Simulation summary

- Zn segregant at the Ta-terminated Ir(111)/WC-type TaN(0001) coincidence interface, solute replacing the most compressed Ir atom, one per 1.02 nm², 16:13 surface-cell coincidence, 13.9° rotation, strain on TaN 2.7% and 2.7%: r²SCAN (remark: not checked against measurements; an idealized interface, with no sites tried inside the TaN) segregation energy from a substitutional site in bulk Ir (negative if bound) -0.14 eV
- Ru at the coherent interface of Ir(111) with Ru(0001), interfacial solute density of one atom per 0.77 nm², 1:1 surface cells in coincidence at 0°, ruthenium layer strained by 0.5% and 0.5%: r²SCAN (remark: not checked against measurements; an idealized interface, with no sites tried inside the Ru) segregation energy from a substitutional site in bulk Ir (negative if bound) (most stable site) 0.05 eV